{"formula": "amorphous In-Ga-Zn-O (In:Ga:Zn = 2:1:1)", "case": "Zn atom (bonded to 4 O; 3.14 Å from the defect) at an O vacancy holding two H (charge 0; as two H on metals; the missing O was bonded to 2 In and 2 Zn; nearest metals Zn at 2.0 Å, In at 2.1 Å, In at 2.2 Å, Zn at 2.5 Å and Zn at 3.4 Å)", "xc": "LAK on r2SCAN geometries", "remark": "such values missed their lab check; a learned potential made the glass", "nuclear quadrupole coupling constant C_Q of ⁶⁷Zn [MHz]": -15.7}
{"formula": "hexagonal wurtzite Al0.75Sc0.25N having Ca on 6.25% of its cation sites and compensating vacancies on 2.08% of its N sites", "case": "stress-free, one quasi-random Al33Sc12Ca3N47 cell", "xc": "LDA", "remark": "the same calculation in r2SCAN+rVV10 missed its lab check", "basal-plane high-frequency permittivity ε∞,11, 3 ∥ c": 5.32, "optical dielectric constant along the c-axis": 5.61}